formula; space group; method; shear modulus [GPa]; Young's modulus [GPa]
SiS2; P42/nmc; r2SCAN; 18; 45